Crystal; Case; Theory; Remark; Result
the reaction CH3OH* → CH3O* + H* on Mo(111); -; optB88-vdW//rev-vdW-DF2; the same calculation in rev-vdW-DF2 missed its lab check; "Ea from the adsorbed reactant 0.43 eV; ETS relative to the gas-phase reactant -0.49 eV"
elementary step CH2C(CH)CH2* → CH2C(C)CH2* + H* on the N-terminated (10-11) surface of ε-phase TaN; -; RPBE//rev-vdW-DF2; -; Ea from the adsorbed reactant 0.78 eV
SiBr4* dissociation into SiBr3* and Br* on the Si-terminated C49-TiSi2(021) surface (a < c < b); -; optB88-vdW//rev-vdW-DF2; the same calculation in rev-vdW-DF2 missed its lab check; "Ea from the adsorbed reactant 0.22 eV; ETS relative to the gas-phase reactant -0.34 eV"
the reaction SiH* → H* + Si* on Ni/Si-terminated NiSi(111); -; RPBE//rev-vdW-DF2; -; Ea from the adsorbed reactant 0.60 eV
reaction Al(N(CH3)2)2(EtCp)* → Al(N(CH3)2)(EtCp)* + N(CH3)2* on Al/Ir-terminated IrAl(110); -; rev-vdW-DF2; this method missed its lab check; "Ea from the adsorbed reactant 1.09 eV; ETS relative to the gas-phase reactant -2.51 eV"
IrF6* → IrF5* + F* on Ir(111); -; r²SCAN+rVV10//rev-vdW-DF2; the same calculation in rev-vdW-DF2 missed its lab check; "Ea from the adsorbed reactant 0.16 eV; ETS relative to the gas-phase reactant -2.75 eV"
CH2C(C)CH2* → CH2C(C)CH* + H* on Ru(10-11); -; r²SCAN+rVV10//rev-vdW-DF2; the same calculation in rev-vdW-DF2 missed its lab check; Ea from the adsorbed reactant 0.55 eV
dissociation of adsorbed SiClI3 into SiClI2* and I* on Si-terminated t-MoSi2(112) (tetragonal); -; r²SCAN+rVV10//rev-vdW-DF2; "the same calculation in rev-vdW-DF2 missed its lab check; an adsorbate has partly split; the saddle is mainly another motion than the bond's breaking; further bonds break past the saddle"; Ea from the adsorbed reactant 0.17 eV
*CH3C(CH3)O → *CH3CCH3 + *O on Al3Ti(110) (Al-terminated); -; RPBE//rev-vdW-DF2; -; "Ea from the adsorbed reactant 0.19 eV; ETS relative to the gas-phase reactant 0.10 eV"
surface reaction TaCl(ads) → Ta(ads) + Cl(ads) on Si-terminated TaSi2(10-12); -; optB88-vdW//rev-vdW-DF2; the same calculation in rev-vdW-DF2 missed its lab check; Ea from the adsorbed reactant 1.62 eV
the reaction AlCl2* → AlCl* + Cl* on Al-terminated RuAl(100); -; rev-vdW-DF2; this method missed its lab check; Ea from the adsorbed reactant 0.34 eV
*CNH → *CN + *H on theta-CuAl2(001) (Al-terminated); -; optB88-vdW//rev-vdW-DF2; "the same calculation in rev-vdW-DF2 missed its lab check; the surface itself rearranges"; Ea from the adsorbed reactant 0.93 eV
dissociation of adsorbed CH3Cl into adsorbed CH3 and an adsorbed Cl atom on Si-terminated IrSi(011) (axes b < a < c); -; optB88-vdW//rev-vdW-DF2; the same calculation in rev-vdW-DF2 missed its lab check; "Ea from the adsorbed reactant 0.67 eV; ETS relative to the gas-phase reactant 0.18 eV"
surface reaction BO(ads) → B(ads) + O(ads) on Al-terminated Al3Ta(110); -; r²SCAN+rVV10//rev-vdW-DF2; the same calculation in rev-vdW-DF2 missed its lab check; Ea from the adsorbed reactant 1.59 eV
the reaction AlH2(Cp)* → AlH(Cp)* + H* on Al/Rh-terminated RhAl(110); -; rev-vdW-DF2; this method missed its lab check; "Ea from the adsorbed reactant 0.05 eV; ETS relative to the gas-phase reactant -3.27 eV"
dissociation of adsorbed SiH3CH3 into adsorbed SiH2CH3 and H on the Co/Si-terminated CoSi(100) surface; -; rev-vdW-DF2; "this method missed its lab check; it probably has a faster way to split"; "Ea from the adsorbed reactant 0.20 eV; ETS relative to the gas-phase reactant -1.01 eV"
dissociation of adsorbed Ti(NH2)Cl2 into adsorbed Ti(NH)Cl2 and H on the N/Ti-terminated TiN(100) surface; -; RPBE//rev-vdW-DF2; -; Ea from the adsorbed reactant 1.01 eV
dissociation of adsorbed C2H6 into adsorbed C2H5 and H on the Co/Si-terminated CoSi2(110) surface; -; optB88-vdW//rev-vdW-DF2; the same calculation in rev-vdW-DF2 missed its lab check; "Ea from the adsorbed reactant 1.00 eV; ETS relative to the gas-phase reactant 0.69 eV"
dissociation of adsorbed CO2 into adsorbed CO and O on the Al/Ni-terminated NiAl(110) surface; -; r²SCAN+rVV10//rev-vdW-DF2; the same calculation in rev-vdW-DF2 missed its lab check; "Ea from the adsorbed reactant 0.74 eV; ETS relative to the gas-phase reactant -0.15 eV"
NH* → H* + N* on Hf/N-terminated HfN(100); -; rev-vdW-DF2; "this method missed its lab check; the program warned about an electronic state"; Ea from the adsorbed reactant 2.07 eV
surface reaction CH2C(CH)NH2(ads) → CH2C(C)NH2(ads) + H(ads) on the Mo/N-terminated (001) plane of β-Mo2N; -; optB88-vdW//rev-vdW-DF2; "the same calculation in rev-vdW-DF2 missed its lab check; the program warned about an electronic state"; Ea from the adsorbed reactant 0.38 eV
AlHCl2* → AlHCl* + Cl* on Rh(111); -; r²SCAN+rVV10//rev-vdW-DF2; "the same calculation in rev-vdW-DF2 missed its lab check; the slab's lower magnetic state isn't used"; "Ea from the adsorbed reactant 0.15 eV; ETS relative to the gas-phase reactant -3.16 eV"
the reaction SiH3I* → SiH2I* + H* on Si-terminated Mo3Si(110); -; RPBE//rev-vdW-DF2; "it probably has a faster way to split; the top lies below the separated reactants or products"; "Ea from the adsorbed reactant 0.15 eV; ETS relative to the gas-phase reactant -0.80 eV"
the reaction CH3CHCH2* → CH3CHCH* + H* on Co(0001); -; r²SCAN+rVV10//rev-vdW-DF2; the same calculation in rev-vdW-DF2 missed its lab check; "Ea from the adsorbed reactant 0.68 eV; ETS relative to the gas-phase reactant -0.66 eV"
reaction Ni(CH2CHCH)(Cp)* → Ni(Cp)* + CH2CHCH* on Ni-terminated δ-Ni2Si(100) (axes b < a < c); -; rev-vdW-DF2; this method missed its lab check; Ea from the adsorbed reactant 0.38 eV
Al(CH3)3I* fragmentation step giving Al(CH3)2I* + CH3* on an Cu(111) slab; -; optB88-vdW//rev-vdW-DF2; "the same calculation in rev-vdW-DF2 missed its lab check; an adsorbate has partly split"; Ea from the adsorbed reactant 0.78 eV
BO_ad → B_ad + O_ad on RhSi(011) (MnP-type, Si-terminated, axes b < a < c); -; r²SCAN+rVV10//rev-vdW-DF2; the same calculation in rev-vdW-DF2 missed its lab check; Ea from the adsorbed reactant 2.79 eV
*SiClN(CH3)2 → *SiN(CH3)2 + *Cl on NbSi2(10-12) (Si-terminated); -; r²SCAN+rVV10//rev-vdW-DF2; the same calculation in rev-vdW-DF2 missed its lab check; Ea from the adsorbed reactant 0.85 eV
surface reaction SiH3SiHSiH3(a) → SiH3SiH(a) + SiH3(a) on ZrSi2(021) terminated by Si (cell with c < a < b); -; optB88-vdW//rev-vdW-DF2; "the same calculation in rev-vdW-DF2 missed its lab check; an earlier saddle may be higher"; Ea from the adsorbed reactant 0.54 eV
the reaction Al(CH3CH(CH2)CH3)(Me-amd)* → Al(Me-amd)* + CH3CH(CH2)CH3* on Al/Co-terminated CoAl(110); Me-amd: N,N'-dimethylacetamidinate; r²SCAN+rVV10//rev-vdW-DF2; "the same calculation in rev-vdW-DF2 missed its lab check; the slab's lower magnetic state isn't used"; Ea from the adsorbed reactant 0.16 eV
CH3NCCH2(ads) → CH3N(ads) + CH2C(ads) on mixed-terminated (Al/Sc) Al3Sc(111); -; rev-vdW-DF2; this method missed its lab check; "Ea from the adsorbed reactant 1.01 eV; ETS relative to the gas-phase reactant -1.55 eV"